Simulation summary

clean NiAl(110) surface, F atom (bonded to Ti) of intact adsorbed TiF4, surface coverage 1.08 nm⁻²
functional: r²SCAN on r²SCAN+rVV10 geometries
Bader charge on F in the ground state: -0.64 e
Bader atomic charge q(F) in the core-hole final state, hole charge counted: 0.01 e
adsorbate's uptake of Bader electrons in response to core ionisation (overstates the charge transfer): 0.66

β-Ga₂O₃, Ga-site Zn, charge state -1, at the Ga site coordinated by 6 O at 1.94–2.07 Å
functional: r²SCAN
q_Bader(Ga) averaged over 4 atoms 3.3 Å from the defect center: 1.90 e

a-HfO₂ (6.7 OH/nm²), tetrakis(dimethylamido)hafnium adsorbed on a full inhibitor layer of butanethiol (bound by BuSH + OH* → C4H9S* + H2O; 3.3 per nm²), A = 1.19 nm², P = 10 Pa
functional: transition-state theory on rev-vdW-DF2//r²SCAN+rVV10
remark: not checked against measurements; one patch of a glass that a learned potential made; with estimated vibrations
log10 θ_mol,eq (fractional, non-reactive) at 250 °C: -8.7

electron-induced heterolytic cleavage RhI₃ → RhI₂⁺ + I⁻ with isomerization of the cation in the gas phase
functional: PBE0-D3(BJ)//ωB97X-D3(BJ)
remark: not checked against measurements; a ground state's spin is unsure
Eth (thermochemical, 0 K): 7.38 eV

initially adsorbate-free Cu(100) slab with Cl added at an areal density of 1.0 nm⁻², recoil ejection of Cl from the surface, outward normal impulse on an outermost chlorine atom bound to the surface via 4 copper neighbors, recoil energy 3.771 eV, one trajectory in a 1.01 nm² simulation cell at 0 K
functional: r²SCAN molecular dynamics
remark: the fragment may still share charge with the slab where its flight was stopped
magnetization integrated over the atomic spheres of the Cl at 13.21 fs: 0.00 μ_B
magnetization integrated over the atomic spheres of the Cl at 24.46 fs: 0.00 μ_B
magnetization integrated over the atomic spheres of the Cl at 40.16 fs: 0.00 μ_B
magnetization integrated over the atomic spheres of the Cl at 55.75 fs: 0.00 μ_B
magnetization integrated over the atomic spheres of the Cl at 77.96 fs: 0.27 μ_B

gaseous Mo(CO)2(PH3), name: dicarbonyl(phosphine)molybdenum
functional: B2GP-PLYP-D3(BJ)//ωB97X-D3(BJ)
remark: not checked against measurements; a ground state's spin is unsure
IE_ad: 7.30 eV

a-InGaZnO₄ (low density, 5.53 g/cc), H atom (neighbours Ga at 1.62 Å (which has 3 O), In at 2.11 Å (5 O); nearest O at 2.73 and 2.77 Å) at an O vacancy holding two H (charge +2; as one H on metal and a hydroxyl; the missing O was bonded to 3 In and 1 Ga; nearest metals Ga at 1.9 Å, In at 2.3 Å, In at 2.4 Å, In at 2.6 Å and In at 3.5 Å)
functional: HSE06 on r²SCAN geometries
remark: such values missed their lab check, which had only other elements; a learned potential made the glass; includes a lasting rearrangement of the glass
²H QCC (C_Q): 0.067 MHz
η (EFG): 0.24

amorphous Al2O3 on amorphous InGaZnO4, O atom (bonded to 3 Al at 1.83 to 1.89 Å; 2.7 Å from the defect's centre; 1.3 Å into the amorphous Al2O3 from the interface) at Sn on Ga's site with added H (charge +2; 0.5 Å into the amorphous InGaZnO4 from the interface) in a stack
functional: HSE
remark: one small model of the interface; includes a wider rearrangement of the stack; atoms move off their sites
IAO-derived net atomic charge q(O) in the ground state: -0.90 e

gas-phase reaction La(NEtMe)3 + NH3 → La(NH2)(NEtMe)2 + HNEtMe
functional: ωB97M-V//PBE0-D3(BJ)
remark: not checked against measurements; the saddle lies below the separated products; the reactants first form a complex; the barrier from the reactants' complex may be much higher
single-step enthalpy barrier at 298 K from separated reactants: -38.4 kJ/mol
single-step Gibbs energy of the transition state relative to separated reactants at 298 K and 1 bar: 5 kJ/mol
single-step Gibbs energy of the transition state relative to separated reactants at 500 K and 1 bar: 37 kJ/mol
single-step Gibbs energy of the transition state relative to separated reactants at 700 K and 1 bar: 67 kJ/mol

an isolated pair of neutral Cu and Ir atoms, lowest electronic state found, classical scattering by the repulsive part of the potential, by centre-of-mass energy
functional: scalar-relativistic PBE0
remark: not checked against measurements
transport cross section at 100 eV: 4.26 Å²
transport cross section at 300 eV: 2.78 Å²
transport cross section at 1000 eV: 1.61 Å²
transport cross section at 3000 eV: 0.915 Å²

the fourth intermediate in the aqueous cleavage of the Si-O bond of Si(OSiH3)2F-OSiH3 (a cluster model of SiO2) by F⁻ with NH4⁺, 3 further explicit waters, etchant at 1 mol/L, its parts already together, associative path; at this point: adduct
functional: ωB97M-V/SMD//B3LYP-D4
Wiberg index of the scissile Si–O bond to the leaving group: 0.35
q_IAO(central Si): 1.88 e
intrinsic atomic orbital (IAO) charge of the departing oxygen: -0.83 e

the aqueous cleavage of the Ga-O bond of Ga(OH)2(H2O)-OSi(OH)3 (a cluster model of a silicate of Ga) by F⁻, 3 further explicit waters, etchant at 1 mol/L, a path on which the metal first binds the new group
functional: ωB97M-V/SMD//B3LYP-D4
remark: this method missed its lab check; includes the metal's uptake of water; the metal may hold too few waters; forms with a further bridge, which can be much lower, were left out
relative electronic energy of the product complex (separated reactants set to zero): -99.1 kJ/mol